Calculated properties

CdHgTe2 (space group Pmc21), (110) surface, 11.9 Å film by GGA-PBEsol → electron affinity 4.32 eV